Q: What does r2SCAN give for Ru₂GeSi [#4]?
A: The formation energy per atom is -0.4 eV per atom.

Task: estimate the r²SCAN+rVV10 result for CsPF6 [Fm-3m].
Answer: formation energy per atom -3.0 eV per atom